Simulation summary

SiO2(101) (α-cristobalite, single SiOH: 4.9 nm⁻²), C atom (in C8H23OSb2Si2; bonded to 3 H and C) of the adsorbed product of the step O-Sb(OEt)2* + Sb(SiMe3)3 → O-Sb(OEt)(Sb(SiMe3)2)* + SiMe3(OEt) (earlier: Sb(OEt)3 binds at O-H and loses OEt as EtOH), adsorbed at a surface density of 0.61 × 10¹⁴ per cm²
functional: PBEsol ΔSCF on r2SCAN+rVV10 geometries
remark: not checked against measurements; the product may have lower forms; less sure, as electrons probably drifted into a level that the hole pulls down
core-level C 1s binding-energy shift (relative to C bonded to 3 H and C in gaseous Sb(OEt)3): -0.18 eV

4H-SiC, missing C atom next to Ga incorporated on the Si sublattice, 4H polytype, charge +1, on the C site with 4 Si at 1.89 Å and the Si site with 4 C at 1.89 to 1.90 Å, atom: C with 3 Si at 1.85 to 1.88 Å and 1 Ga at 1.97 Å, 2.0 Å from the defect
functional: HSE06 ΔSCF on r2SCAN geometries
remark: such values missed their lab check
C 1s core-level shift relative to the same site in the perfect crystal: -0.02 eV
C 1s BE shift referenced to the mean over C sites in the pristine host: 0.01 eV

clean m-HfO2(-111), C atom (bonded to H, 2 C and Ru; one of 7 alike) of intact adsorbed Ru(EtCp)2, adsorbed at a surface density of 0.76 × 10¹⁴ per cm²
functional: HSE06 ΔSCF on r2SCAN+rVV10 geometries
remark: not checked against measurements
core-level C 1s binding-energy shift (relative to C bonded to H, 2 C and Ru in gaseous Ru(EtCp)2, a mean over 7 such atoms): 0.18 eV

clean α-Al2O3(0001) surface, C atom (in C4H12NSi; bonded to 3 H and N; one of 2 alike) of the adsorbed product of the step SiMe2(NMe2)2 → SiMe2(NMe2)* + NMe2*, adsorbed at a surface density of 0.73 × 10¹⁴ per cm²
functional: r2SCAN ΔSCF on r2SCAN+rVV10 geometries
remark: not checked against measurements; the product may have lower forms
C 1s binding energy shift relative to C bonded to 3 H and one N in gas-phase SiMe2(NMe2)2: -0.35 eV

F/Si(100)-(2×1) (1 ML, one F per dimer atom), C atom (bonded to 3 H and C; one of 2 alike) of intact adsorbed AlMe2(OiPr), adsorbed at a surface density of 0.85 × 10¹⁴ per cm²
functional: r2SCAN ΔSCF on r2SCAN+rVV10 geometries
remark: not checked against measurements; at best metastable, as a reacted form is lower
C 1s XPS chemical shift vs. C bonded to 3 H and one C in gaseous Me2Al(OiPr): 0.55 eV
initial-state part of the C 1s shift (relative to C bonded to 3 H and C in gaseous AlMe2(OiPr)): 1.82 eV
final-state part of the C 1s core-level shift relative to C bonded to 3 H and C in gas-phase AlMe2(OiPr): -1.27 eV

GaN(0001) with 75% OH and 25% H2O on the top-layer Ga sites, C atom (in C6H8N, which has no bond to the surface; bonded to 2 C and N) of reacted aniline (turned into C6H8N (with H from the slab, with no bond to the surface)), adsorbed at a surface density of 0.95 × 10¹⁴ per cm²
functional: r2SCAN ΔSCF on r2SCAN+rVV10 geometries
remark: not checked against measurements; the slab has an unscreened polarization field; the surface is metastable, as it has a lower form; other products may be lower
C 1s core-level shift relative to C bonded to N and 2 C in gas-phase aniline: -0.08 eV
initial-state part of the C 1s shift (relative to C bonded to N and 2 C in gaseous aniline): 0.98 eV
final-state (screening) part of the C 1s shift (relative to C bonded to N and 2 C in gaseous aniline): -1.06 eV

amorphous Ta2O5 with 4.7 OH groups/nm², C atom (in C5H16NSi, which has no bond to the surface; bonded to 3 H and N; C-N 1.48 Å) of reacted SiMe3(NMe2) (turned into C5H16NSi (with H from the slab, with no bond to the surface)), adsorbed at a surface density of 0.79 × 10¹⁴ per cm²
functional: r2SCAN ΔSCF on r2SCAN+rVV10 geometries
remark: not checked against measurements; one small patch, and a learned potential made the glass; the surface is metastable, as it has a lower form; other products may be lower
C 1s CLS (reference: C bonded to 3 H and 1 N in gaseous TMSDMA): 0.80 eV
initial-state contribution to the C 1s core-level shift relative to C bonded to 3 H and N in gas-phase SiMe3(NMe2): 1.64 eV
final-state contribution to the C 1s core-level shift relative to C bonded to 3 H and N in gas-phase SiMe3(NMe2): -0.84 eV

bare (010) face of beta-Ga2O3, C atom (bonded to O and 2 C) of intact adsorbed acetylacetone (enol), adsorbed at a surface density of 0.73 × 10¹⁴ per cm²
functional: PBEsol ΔSCF on r2SCAN+rVV10 geometries
remark: not checked against measurements; the surface is metastable, as it has a lower form; at best metastable, as a reacted form is lower; a bond of the surface opens; less sure, as electrons probably drifted into a level that the hole pulls down
C 1s photoelectron peak shift on the binding-energy scale, measured from C bonded to O and 2 C in Hacac vapour with heavy neighbours 1.25, 1.43 and 1.50 Å away: -0.13 eV

clean (010)-oriented NiSi surface (Pnma convention, b shorter than a and c), C atom (bonded to 2 H and 2 C) of intact adsorbed CpH, adsorbed at a surface density of 0.89 × 10¹⁴ per cm²
functional: PBEsol ΔSCF on r2SCAN+rVV10 geometries
remark: not checked against measurements; the thin slab distorts; the surface is metastable, as it has a lower form
core-level C 1s binding-energy shift (relative to C bonded to 2 H and 2 C in gaseous CpH, after adding the adsorbate-free surface's work function): -1.77 eV

hydroxylated (-111) surface of monoclinic ZrO2 with 4.5 bridging OH groups per nm², C atom (in C12H29N3Ta; bonded to 3 H and C; one of 7 alike) of the adsorbed product of the step O-H* + Ta(NtBu)(NEt2)3 → O-Ta(NtBu)(NEt2)2* + HNEt2, adsorbed at a surface density of 0.75 × 10¹⁴ per cm²
functional: HSE06 ΔSCF on r2SCAN+rVV10 geometries
remark: not checked against measurements; the product may have lower forms
core-level C 1s binding-energy shift (relative to C bonded to 3 H and C in gaseous Ta(NtBu)(NEt2)3, C-C 1.53 Å): -0.42 eV

Ru(0001), with a quarter layer of O in hcp hollows (2×2), C atom (in C14H17Ru; bonded to H, 2 C and Ru, and to Ru of the surface) of the adsorbed product of the step Ru(EtCp)2 → C14H17Ru* + H* (Ru(EtCp)2 dissociates at a C-H bond of an ethyl's CH3), coverage 0.99 per nm²
functional: PBEsol ΔSCF on r2SCAN+rVV10 geometries
remark: not checked against measurements; the product may have lower forms
core-level C 1s binding-energy shift (relative to C bonded to H, 2 C and Ru in gaseous Ru(EtCp)2, the lower in binding energy of 2 such, after adding the adsorbate-free surface's work function): -0.06 eV

hydroxylated (001) face of anatase-phase TiO2 bearing 4.7 terminal OH groups per square nanometer, C atom (in C6H18N3Zr; bonded to 3 H and N; one of 6 alike) of the adsorbed product of the step O-H* + Zr(NMe2)4 → O-Zr(NMe2)3* + HNMe2, adsorbed at a surface density of 0.78 × 10¹⁴ per cm²
functional: PBEsol ΔSCF on r2SCAN+rVV10 geometries
remark: not checked against measurements; the real surface's full reconstruction is left out; the product may have lower forms
C 1s CLS relative to gas-phase Zr(NMe2)4 reference (C bonded to 3 H and N, mean over 8 atoms): -0.21 eV

NH2- and NH-covered beta-phase Si3N4(10-10) (4.5 and 4.5 per nm², respectively), C atom (bonded to 2 H, C and Zn; one of 2 alike) of intact adsorbed ZnEt2, adsorbed at a surface density of 0.76 × 10¹⁴ per cm²
functional: PBEsol ΔSCF on r2SCAN+rVV10 geometries
remark: not checked against measurements
C 1s core-level shift vs. C bonded to 2 H, C and Zn in gas-phase ZnEt2: -1.83 eV

adsorbate-free In2O3(111) in the bixbyite structure, C atom (bonded to 3 H and C; C-C 1.51 Å) of intact adsorbed iPrOH, adsorbed at a surface density of 0.56 × 10¹⁴ per cm²
functional: PBEsol ΔSCF on r2SCAN+rVV10 geometries
remark: not checked against measurements
core-level C 1s binding-energy shift (relative to C bonded to 3 H and C in gaseous iPrOH): -0.24 eV

nitrided SiO2 on the (0001) and (000-1) faces of 4H-SiC, C atom (bonded to 1 H at 1.09 Å, 1 C at 1.70 Å and 2 Si at 1.85 Å; 4.1 Å from the defect's centre; 0.1 Å into the amorphous SiO2 from the interface at the Si face (0001) of 4H-SiC) at an O vacancy with added 2 H (charge +2; 1.3 Å into the amorphous SiO2 from the interface at the Si face (0001) of 4H-SiC) in a stack
functional: HSE06 ΔSCF
remark: atoms' shifts narrowly missed their lab check; one small model of the interface; includes this model's interface dipole
C 1s XPS chemical shift from the mean binding energy in the defect-free 4H-SiC interior: 2.80 eV

bare Pd(111), C atom (bonded to O and 2 C, and to Pd of the surface; C-O 1.33 Å, C-C 1.47 to 1.53 Å, C-surface Pd 2.12 Å) of intact adsorbed hexafluoroacetylacetone (enol), coverage 0.95 per nm²
functional: r2SCAN ΔSCF on r2SCAN+rVV10 geometries
remark: not checked against measurements
core-level C 1s binding-energy shift (relative to C bonded to O and 2 C in gaseous Hhfac, 1.23, 1.43 and 1.54 Å from its heavy neighbours, after adding the adsorbate-free surface's work function): -3.58 eV
initial-state part of the C 1s shift (relative to C bonded to O and 2 C in gaseous Hhfac, 1.23, 1.43 and 1.54 Å from its heavy neighbours, after adding the adsorbate-free surface's work function): -0.30 eV
final-state (screening) part of the C 1s shift (relative to C bonded to O and 2 C in gaseous Hhfac, 1.23, 1.43 and 1.54 Å from its heavy neighbours, after adding the adsorbate-free surface's work function): -3.28 eV

clean Cu2O(111), C atom (bonded to 3 H and C; one of 2 alike) of intact adsorbed iPrOH, adsorbed at a surface density of 0.81 × 10¹⁴ per cm²
functional: PBEsol ΔSCF on r2SCAN+rVV10 geometries
remark: not checked against measurements; another termination may be more stable; the surface is metastable, as it has a lower form; includes a rearrangement of the slab
C 1s XPS binding-energy shift relative to C bonded to 3 H and C in gaseous propan-2-ol, mean over 2 such atoms: -0.45 eV

Si0.5Ge0.5(100), with OH on each dimer's Si and H on its Ge, on alternate sides of the row, C atom (in C2H5Zn; bonded to 2 H, C and Zn) of reacted ZnEt2 (split into C2H5Zn (on Ge and O) and C2H5 (on Si)), coverage 0.82 per nm²
functional: PBEsol ΔSCF on r2SCAN+rVV10 geometries
remark: not checked against measurements; one random arrangement of the alloy; other products may be lower
C 1s core-level shift vs. C bonded to 2 H, C and Zn in gas-phase ZnEt2: -1.19 eV

cubic InP (space group F-43m), Si incorporated on the In sublattice next to C incorporated on the P sublattice, charge 0, atom: C with 1 Si at 1.87 Å and 3 In at 2.30 Å, part of the defect
functional: PBEsol ΔSCF on r2SCAN geometries
remark: such values missed their lab check; one k-point can split like atoms by about 0.3 eV
C 1s core-level binding energy shift relative to substitutional C on the P site in charge state -1: 0.58 eV

bare C54-phase TiSi2(001), C atom (in C9H24N3Ti; bonded to 3 H and N; C-N 1.47 Å; one of 2 alike) of reacted Ti(NEtMe)4 (split into C9H24N3Ti (on Si and Ti) and C3H8N (on Ti)), adsorbed at a surface density of 0.64 × 10¹⁴ per cm²
functional: RPBE ΔSCF on r2SCAN+rVV10 geometries
remark: not checked against measurements; the thin slab distorts; the surface is metastable, as it has a lower form; other products may be lower
core-level C 1s binding-energy shift (relative to C bonded to 3 H and N in gaseous Ti(NEtMe)4, a mean over 4 such atoms, after adding the adsorbate-free surface's work function): -1.57 eV

bare amorphous InGaZnO4, C atom (in a molecule with no bond to the surface; bonded to 2 F and 2 C; one of 4 alike) of intact adsorbed octafluorocyclobutane, coverage 0.86 per nm²
functional: r2SCAN ΔSCF on r2SCAN+rVV10 geometries
remark: not checked against measurements; one small patch, and a learned potential made the glass
core-level C 1s binding-energy shift (relative to C bonded to 2 F and 2 C in gaseous C4F8): -0.71 eV
initial-state part of the C 1s shift (relative to C bonded to 2 F and 2 C in gaseous C4F8): 0.36 eV
final-state (screening) part of the C 1s shift (relative to C bonded to 2 F and 2 C in gaseous C4F8): -1.07 eV

bare Co(0001), C atom (bonded to H and 2 C, and to Co of the surface; one of 2 alike) of intact adsorbed Mo(C6H6)2, coverage 1.19 per nm²
functional: RPBE ΔSCF on r2SCAN+rVV10 geometries
remark: not checked against measurements; partly dissociated, with a bond stretched by over 18%
core-level C 1s binding-energy shift (relative to C bonded to H, 2 C and Mo in gaseous Mo(C6H6)2, after adding the adsorbate-free surface's work function): -1.30 eV

hexagonal BN, C incorporated on the B sublattice next to Be incorporated on the B sublattice, at the measured lattice, charge 0, atom: C with 3 N at 1.33 to 1.39 Å, part of the defect
functional: r2SCAN ΔSCF
remark: such values missed their lab check
C 1s core-level binding energy shift relative to substitutional C on the N site in charge state -1: 9.00 eV
initial-state contribution to the C 1s core-level shift relative to substitutional C on the N site in charge state -1: 8.87 eV
core-hole screening contribution to the C 1s binding-energy shift with respect to substitutional C_N with charge -1: 0.13 eV

clean AlN(10-10), C atom (in C9H24HfN3; bonded to 3 H and C; one of 3 alike) of reacted Hf(NEtMe)4 (split into C9H24HfN3 (on Al and N) and C3H8N (on Al)), adsorbed at a surface density of 0.59 × 10¹⁴ per cm²
functional: r2SCAN ΔSCF on r2SCAN+rVV10 geometries
remark: not checked against measurements; other products may be lower
C 1s BE shift referenced to C attached to 3 H and one C in TEMAHf vapor: 0.05 eV
initial-state effect on the C 1s BE shift relative to the C atom bonded to 3 H and C in Hf(NEtMe)4 vapor: 1.34 eV
final-state relaxation contribution to the C 1s BE shift with respect to the C atom bonded to 3 H and C in the gas-phase tetrakis(ethylmethylamido)hafnium molecule: -1.29 eV

gaseous 3-hexyne, C atom (bonded to 3 H and C; one of 2 alike), isolated molecule
functional: CCSD(T) with a fixed core hole on r2SCAN+rVV10 geometries
ΔBE(C 1s) vs. gas-phase CH4 (reference C bonded to 4 H): -0.21 eV

pristine Mo(110), C atom (bonded to 3 H and C) of intact adsorbed Pt(MeCp)Me3, adsorbed at a surface density of 0.89 × 10¹⁴ per cm²
functional: RPBE ΔSCF on r2SCAN+rVV10 geometries
remark: not checked against measurements; partly dissociated, with a bond stretched by over 18%
core-level C 1s binding-energy shift (relative to C bonded to 3 H and C in gaseous Pt(MeCp)Me3, after adding the adsorbate-free surface's work function): -1.29 eV

pristine Cu(111), C atom (bonded to O and Co) of intact adsorbed Co(CO)3(NO), adsorbed at a surface density of 1.14 × 10¹⁴ per cm²
functional: r2SCAN ΔSCF on r2SCAN+rVV10 geometries
remark: not checked against measurements
C 1s CLS with the bare substrate's work function added, vs. gaseous Co(CO)3(NO) (C site bonded to O and Co): -2.71 eV
initial-state part of the C 1s shift (relative to C bonded to O and Co in gaseous Co(CO)3(NO), after adding the adsorbate-free surface's work function): -0.12 eV
final-state (screening) part of the C 1s shift (relative to C bonded to O and Co in gaseous Co(CO)3(NO), after adding the adsorbate-free surface's work function): -2.59 eV

TiN(111), with a full layer of O in the places of the next N, and H on one O in three, C atom (in C6H18HfN3; bonded to 3 H and N; one of 6 alike) of the adsorbed product of the step O-H* + Hf(NMe2)4 → O-Hf(NMe2)3* + HNMe2, coverage 1.08 per nm²
functional: RPBE ΔSCF on r2SCAN+rVV10 geometries
remark: not checked against measurements; an idealized termination; the product may have lower forms; the hole is probably overscreened in this small cell
core-level C 1s binding-energy shift (relative to C bonded to 3 H and N in gaseous Hf(NMe2)4, a mean over 8 such atoms, after adding the adsorbate-free surface's work function): -1.23 eV

pristine W(110), C atom (bonded to H and 2 C, and to W of the surface; C-C 1.50 to 1.52 Å, C-surface W 2.24 Å; one of 2 alike) of intact adsorbed RuCp2, adsorbed at a surface density of 0.88 × 10¹⁴ per cm²
functional: RPBE ΔSCF on r2SCAN+rVV10 geometries
remark: not checked against measurements; partly dissociated, with a bond stretched by over 18%
work-function-corrected C 1s BE shift (adsorbate-free surface Φ added) relative to C bonded to H, 2 C and Ru in gas-phase Ru(C5H5)2: -1.55 eV

bare zinc-blende ZnS(110), C atom (bonded to H and 2 C; one of 5 alike) of intact adsorbed aniline, adsorbed at a surface density of 0.82 × 10¹⁴ per cm²
functional: PBEsol ΔSCF on r2SCAN+rVV10 geometries
remark: not checked against measurements
C 1s core-level shift (CLS) vs. C bonded to H and 2 C in gas-phase aniline, averaged over 5 such atoms: 0.17 eV

adsorbate-free Ge(100) with buckled Ge-Ge dimers in a p(2×2) arrangement, C atom (in C4H12NSi; bonded to 2 H, N and C; one of 2 alike) of the adsorbed product of the step SiH2(NEt2)2 → SiH2(NEt2)* + NEt2*, adsorbed at a surface density of 0.78 × 10¹⁴ per cm²
functional: r2SCAN ΔSCF on r2SCAN+rVV10 geometries
remark: not checked against measurements; the product may have lower forms
C 1s core-level shift (CLS) vs. gas-phase BDEAS C bonded to 2 H, N and C: -0.86 eV
initial-state part of the C 1s shift (relative to C bonded to 2 H, N and C in gaseous SiH2(NEt2)2): 0.58 eV
final-state (screening) part of the C 1s shift (relative to C bonded to 2 H, N and C in gaseous SiH2(NEt2)2): -1.44 eV

pristine Pt(111), C atom (bonded to 2 H, O and C) of intact adsorbed EtOH, adsorbed at a surface density of 0.94 × 10¹⁴ per cm²
functional: PBEsol ΔSCF on r2SCAN+rVV10 geometries
remark: not checked against measurements
core-level C 1s binding-energy shift (relative to C bonded to 2 H, O and C in gaseous EtOH, after adding the adsorbate-free surface's work function): -0.88 eV